Computed values

## intermetallic ZrGaAl in Pnma, orthorhombic
r²SCAN results
Im ε_inter at ħω = 3 eV: 18
Im ε_inter at ħω = 5 eV: 13

## Y2Pd3AuGe4 in P-4m2
r²SCAN results
Im ε_inter at ħω = 0.5 eV: 45
Im ε_inter at ħω = 0.75 eV: 30
Im ε_inter at ħω = 1 eV: 24
Im ε_inter at ħω = 1.25 eV: 23
Im ε_inter at ħω = 1.5 eV: 20
Im ε_inter at ħω = 2 eV: 12

## intermetallic RbBi₂ in Fd3̄m, cubic
r2SCAN+rVV10 results
Im ε_inter at ħω = 0.5 eV: 142
Im ε_inter at ħω = 0.75 eV: 50
Im ε_inter at ħω = 1 eV: 20
Im ε_inter at ħω = 1.25 eV: 8.5
Im ε_inter at ħω = 1.5 eV: 4.4
Im ε_inter at ħω = 2 eV: 2.2

## HfVInC in P63mc
r²SCAN results
Im ε_inter at ħω = 0.5 eV: 30
Im ε_inter at ħω = 0.75 eV: 30
Im ε_inter at ħω = 1 eV: 27
Im ε_inter at ħω = 1.25 eV: 25
Im ε_inter at ħω = 1.5 eV: 28
Im ε_inter at ħω = 2 eV: 23

## intermetallic HfPtAu in P4/mmm, tetragonal
r²SCAN results
Im ε_inter at ħω = 3 eV: 18
Im ε_inter at ħω = 5 eV: 15

## nickel aluminum antimonide Ni₅AlSb in P4/mmm, tetragonal
r²SCAN results
Im ε_inter at ħω = 3 eV: 9.8
Im ε_inter at ħω = 5 eV: 7.6

## hafnium tantalum telluride HfTaTe₄ in P2/m, monoclinic
r2SCAN+rVV10 results
Im ε_inter at ħω = 3 eV: 5.6
Im ε_inter at ħω = 5 eV: 9.8

## intermetallic La₆Ru₂In in C2/m, monoclinic
r²SCAN results
Im ε_inter at ħω = 0.5 eV: 87
Im ε_inter at ħω = 0.75 eV: 50
Im ε_inter at ħω = 1 eV: 34
Im ε_inter at ħω = 1.25 eV: 27
Im ε_inter at ħω = 1.5 eV: 25
Im ε_inter at ħω = 2 eV: 22

## Zn in C2/m, monoclinic
r²SCAN results
Im ε_inter at ħω = 3 eV: 13
Im ε_inter at ħω = 5 eV: 1.6

## intermetallic Y₂NiRh₃Ga₄ in P4̄m2, tetragonal
r²SCAN results
Im ε_inter at ħω = 3 eV: 11
Im ε_inter at ħω = 5 eV: 6.3

## intermetallic AgInGa₂ in P2₁/m, monoclinic
r²SCAN results
Im ε_inter at ħω = 0.5 eV: 102
Im ε_inter at ħω = 0.75 eV: 55
Im ε_inter at ħω = 1 eV: 46
Im ε_inter at ħω = 1.25 eV: 42
Im ε_inter at ħω = 1.5 eV: 36
Im ε_inter at ħω = 2 eV: 27

## intermetallic VNi₂Pt in I4̄m2, tetragonal
r²SCAN results
Im ε_inter at ħω = 0.5 eV: 39
Im ε_inter at ħω = 0.75 eV: 47
Im ε_inter at ħω = 1 eV: 43
Im ε_inter at ħω = 1.25 eV: 46
Im ε_inter at ħω = 1.5 eV: 44
Im ε_inter at ħω = 2 eV: 52

## intermetallic TmFe₆Sn₆ in P6/mmm, hexagonal
r²SCAN results
Im ε_inter at ħω = 3 eV: 19
Im ε_inter at ħω = 5 eV: 9.5

## titanium ruthenium rhodium antimonide TiRuRhSb in I4̄m2, tetragonal
r²SCAN results
Im ε_inter at ħω = 0.5 eV: 56
Im ε_inter at ħω = 0.75 eV: 30
Im ε_inter at ħω = 1 eV: 19
Im ε_inter at ħω = 1.25 eV: 26
Im ε_inter at ħω = 1.5 eV: 20
Im ε_inter at ħω = 2 eV: 25

## calcium palladium germanide CaPd₅Ge₂ in Immm, orthorhombic
r²SCAN results
Im ε_inter at ħω = 0.5 eV: 49
Im ε_inter at ħω = 0.75 eV: 44
Im ε_inter at ħω = 1 eV: 35
Im ε_inter at ħω = 1.25 eV: 30
Im ε_inter at ħω = 1.5 eV: 27
Im ε_inter at ħω = 2 eV: 18

## intermetallic Mg₅CuAg₂ in Pbam, orthorhombic
r²SCAN results
Im ε_inter at ħω = 0.5 eV: 76
Im ε_inter at ħω = 0.75 eV: 48
Im ε_inter at ħω = 1 eV: 46
Im ε_inter at ħω = 1.25 eV: 37
Im ε_inter at ħω = 1.5 eV: 31
Im ε_inter at ħω = 2 eV: 13

## MnFePd6 in P4/mmm
r²SCAN results
Im ε_inter at ħω = 0.5 eV: 24
Im ε_inter at ħω = 0.75 eV: 34
Im ε_inter at ħω = 1 eV: 41
Im ε_inter at ħω = 1.25 eV: 42
Im ε_inter at ħω = 1.5 eV: 38
Im ε_inter at ħω = 2 eV: 19

## intermetallic Mg₅RhIn₂ in I4/mmm, tetragonal
r²SCAN results
Im ε_inter at ħω = 3 eV: 10
Im ε_inter at ħω = 5 eV: 2.7

## Y6Se5S in C2/m
r²SCAN results
Im ε_inter at ħω = 0.5 eV: 62
Im ε_inter at ħω = 0.75 eV: 68
Im ε_inter at ħω = 1 eV: 49
Im ε_inter at ħω = 1.25 eV: 23
Im ε_inter at ħω = 1.5 eV: 12
Im ε_inter at ħω = 2 eV: 4.9

## scandium copper boride ScCuB₄ in Pbam, orthorhombic
r²SCAN results
Im ε_inter at ħω = 0.5 eV: 55
Im ε_inter at ħω = 0.75 eV: 26
Im ε_inter at ħω = 1 eV: 15
Im ε_inter at ħω = 1.25 eV: 13
Im ε_inter at ħω = 1.5 eV: 14
Im ε_inter at ħω = 2 eV: 12

## Sc4Pd3Zn2 in C2/m
r²SCAN results
Im ε_inter at ħω = 3 eV: 12
Im ε_inter at ħω = 5 eV: 9.5

## cobalt aluminum silicide Co₃Al₉Si in P6₃/mmc, hexagonal
r²SCAN results
Im ε_inter at ħω = 3 eV: 20
Im ε_inter at ħω = 5 eV: 11

## intermetallic V₂RhGa in I4/mmm, tetragonal
r²SCAN results
Im ε_inter at ħω = 3 eV: 20
Im ε_inter at ħω = 5 eV: 11

## intermetallic Zn₅Ga₇ in C2/m, monoclinic
r²SCAN results
Im ε_inter at ħω = 0.5 eV: 180
Im ε_inter at ħω = 0.75 eV: 128
Im ε_inter at ħω = 1 eV: 91
Im ε_inter at ħω = 1.25 eV: 61
Im ε_inter at ħω = 1.5 eV: 46
Im ε_inter at ħω = 2 eV: 30